Simulation summary

Compound & Space group & System & Theory & Result \\
\hline
PdAu$_6$In & I4/mmm, no. 139 & - & GGA-PBEsol & bulk modulus 164 GPa \\
C$_6$H$_{16}$O$_{14}$ & P$\bar{1}$, no. 2 & - & evGW0@r2SCAN & computed band gap 8.2 eV \\
SrMoWS$_6$ & C2, no. 5 & - & PBEsol+DMFT & largest lasting moment of a d shell in the paramagnet 0.047 μB; largest instantaneous moment of a d shell 1.708 μB \\
BeSe$_2$ & Pa$\bar{3}$, no. 205 & 2 GPa & rMS-RPBEl & volume 17 Å³/atom \\
Ti$_6$MoCu & Pmmm, no. 47 & - & GGA-PBEsol & density of states within about 0.2 eV of the Fermi level 1.260 states/eV per atom; shear modulus (Hill average) 50.36 GPa; Young's modulus (Hill average) 134.0 GPa; Poisson's ratio (Hill average) 0.330; longitudinal speed of sound in a polycrystal 5.782 km/s; transverse speed of sound in a polycrystal 2.910 km/s \\
Co4ZnAl3 & P4/mmm & - & HSE & bulk modulus 194 GPa \\
HfAlGe & Cmcm, no. 63 & (001) in-plane biaxial strain of -0.75% & LDA & volume 17 Å³/atom \\
InGaTa$_2$O$_8$ & Cm, no. 8 & - & PET-OMat-S (machine-learned potential) & lowest optical phonon at the zone centre (negative if imaginary) 74.21 cm⁻¹ \\